First-principles data

1. vanadium disulfide (VS2) (space group Cmce, orthorhombic): r2SCAN+D3(BJ) N(E) within ~0.4 eV of E_F 0.270 states/eV per atom, spin polarisation near the Fermi level -55.82 %, largest atomic spin magnetic moment 1.002 μ_B
2. MgCdSSe (010) surface (space group Pm, monoclinic), film thickness 10.4 Å: GGA-PBEsol surface energy γ 0.47 J/m²
3. Nb-V compound NbV2 (space group Fd-3m, cubic), Ti_Nb center, substitution level 1/8: optB88-vdW N(E) within ~0.4 eV of E_F 1.341 states/eV per atom
4. B7N5P2 (space group R3m, rhombohedral), Si_B center (site 5 of 7), 3.57% Si-doped: GFN1-xTB (tight binding) N(E) within ~0.4 eV of E_F 0.141 states/eV per atom
5. titanium zinc oxide Ti3ZnO (space group Cmcm, orthorhombic): LDA N(E) within ~0.4 eV of E_F 0.752 states/eV per atom
6. La-Ir-Sn compound LaIrSn (space group P-62m, hexagonal), (10-10) face, film thickness 19.3 Å: optB86b-vdW N(E) within ~0.2 eV of E_F 0.724 states/eV per atom
7. Ag-Cu compound Ag4Cu, thin film exposing the (001) face, t_film ≈ 9 Å, surface ∥ parent {111}_cubic, outermost Ag → Li: HSE calculated band gap E_g 0.00 eV
8. In6Ga (space group C2/m), Cd substituting for In (next to 2 Ga and 10 In), 1 in 24: HISS N(E) within ~0.4 eV of E_F 0.329 states/eV per atom
9. yttrium scandium silicide Y15ScSi16 (space group Fmm2, orthorhombic): r2SCAN+D3(BJ)-ATM N(E) within ~0.4 eV of E_F 0.488 states/eV per atom
10. CsAuZnSe2 (space group C2/m): B1WC calculated width of the largest electronic gap close to E_F 2.765 eV, calculated electronic gap between occupied and empty levels 2.765 eV
11. CdSnPAs (space group I2_12_12_1, orthorhombic): r²SCAN cell volume per atom 26.9 Å³/atom
12. vanadium molybdenum tantalum sulfide VMo2TaS8 (space group Pmm2, orthorhombic), W_Mo center (site 2 of 2), substitution level 1/4: HSE (remark: doubtful: it includes the strain energy of another functional's geometry) ΔE_sub 0.15 eV
13. Co-Pd compound CoPd (space group P-3m1, trigonal): GGA-PBEsol magnetic moment 1.04 μB/atom [experiment: CoPd (phase not stated): saturation moment per atom 1.16 μB]
14. Ca-La-Pd-Au compound CaLaPdAu (space group F-43m, cubic), (110) face, film thickness 10.2 Å: HSE N(E) within ~0.2 eV of E_F 0.675 states/eV per atom
15. H3OBr, neutral H vacancy in a sheet, 35-atom cell: r²SCAN (remark: doubtful) IP 7.58 eV
16. scandium manganese germanide ScMnGe (space group I4/mmm, tetragonal): GGA-PBEsol bulk modulus 115 GPa
17. Pt-Cu-Ga compound Pt4CuGa (space group C2/m, monoclinic), (100) face, film thickness 22.0 Å: r²SCAN mean nearest-neighbour (NN) spacing 2.610 angstrom, slab thickness between the outermost nuclei 19.95 angstrom, shortest interatomic distance d_min 2.565 angstrom
18. hexagonal gallium telluride, Co_Te center, substitution level 1/16: r2SCAN+D3(BJ) M_tot per cell 1.042 μ_B, largest atomic spin magnetic moment 1.730 μ_B
19. calcium chromium selenide CaCr2Se4 (space group P2/m, monoclinic): GW (G₀W₀@r2SCAN) calculated width of the largest electronic gap close to E_F 1.658 eV, calculated electronic gap between occupied and empty levels 1.658 eV
20. V-Cr-Pt compound VCr2Pt8 (space group Immm, orthorhombic), (001) face, film thickness 17.3 Å: LDA N(E) within ~0.2 eV of E_F 0.870 states/eV per atom, spin polarisation near the Fermi level 34.46 %, largest atomic spin magnetic moment 3.246 μ_B
21. Pd-Au-Sn compound Pd8AuSn6 (space group R-3, rhombohedral), Va_Sn (q = 0) center, supercell size: 30 atoms: r2SCAN+SOC N(E) within ~0.4 eV of E_F 0.405 states/eV per atom
22. Ni-Au-In compound NiAu2In, thin film exposing the (100) face, ~8 Å thick ({110} of the parent tetragonal lattice), outermost In replaced by Al: GGA-PBEsol work function Φ 4.86 eV
23. rhombohedral LaAlO3 (space group R-3c), As substituting for O, 1 in 24: GGA-PBEsol ΔE_sub 10.31 eV
24. scandium vanadium antimonide ScVSb (space group Pnma, orthorhombic): MACE-MPA-0 (machine-learned potential) bulk modulus 88 GPa